- amorphous phase of In-Ga-Zn-O with 1:1:4 cation stoichiometry, Ga atom (bonded to 4 O; 3.47 Å from the defect) at interstitial H (charge +1; as a hydroxyl; nearest metals Zn at 2.4 Å, Ga at 2.4 Å, Zn at 2.6 Å, In at 2.7 Å and Ga at 2.8 Å): r2SCAN meta-GGA (remark: not checked against measurements; a learned potential made the glass; includes a lasting rearrangement of the glass; without the cell's charged background, about 0.2 eV higher per unit of positive charge; with the core hole its sign may differ) Ga 1s BE shift (initial state only) vs. mean Ga BE of the defect-free film -0.15 eV, Ga 1s binding energy shift without final-state effects, relative to the same atom in the absence of the defect -0.10 eV
- amorphous oxide of Ga and Zn in the atomic ratio 2:1, Ga atom (bonded to 4 O; 3.17 Å from the defect) at an O vacancy holding one H (charge +1; as H on metal; the missing O was bonded to 2 Ga and 1 Zn; nearest metals Ga at 1.7 Å, Zn at 3.0 Å, Ga at 3.0 Å, Ga at 3.2 Å and Ga at 3.5 Å): r2SCAN meta-GGA (remark: not checked against measurements; a learned potential made the glass; includes a lasting rearrangement of the glass; without the cell's charged background, about 0.2 eV higher per unit of positive charge; with the core hole its sign may differ) Ga 1s BE shift (initial state only) vs. mean Ga BE of the defect-free film -0.14 eV, Ga 1s binding energy shift without final-state effects, relative to the same atom in the absence of the defect 0.17 eV
- amorphous oxide of Ga and Zn in the atomic ratio 5:1, Ga atom (bonded to 5 O; 3.94 Å from the defect) at interstitial H (charge +1; as a hydroxyl; nearest metals Ga at 2.3 Å, Zn at 2.3 Å, Ga at 2.7 Å, Ga at 3.0 Å and Ga at 3.6 Å): r2SCAN meta-GGA (remark: not checked against measurements; a learned potential made the glass; without the cell's charged background, about 0.2 eV higher per unit of positive charge; with the core hole its sign may differ) Ga 1s BE shift (initial state only) vs. mean Ga BE of the defect-free film 0.16 eV, Ga 1s binding energy shift without final-state effects, relative to the same atom in the absence of the defect -0.17 eV
- amorphous oxide of In and Ga in the atomic ratio 1:1, Ga atom (bonded to 4 O; 3.72 Å from the defect) at an O vacancy (charge 0; the missing O was bonded to 3 Ga; nearest metals Ga at 1.5 Å, Ga at 1.6 Å, Ga at 2.4 Å, In at 3.4 Å and Ga at 3.4 Å): r2SCAN meta-GGA (remark: not checked against measurements; a learned potential made the glass; with the core hole its sign may differ) Ga 1s BE shift (initial state only) vs. mean Ga BE of the defect-free film 0.22 eV, Ga 1s binding energy shift without final-state effects, relative to the same atom in the absence of the defect 0.08 eV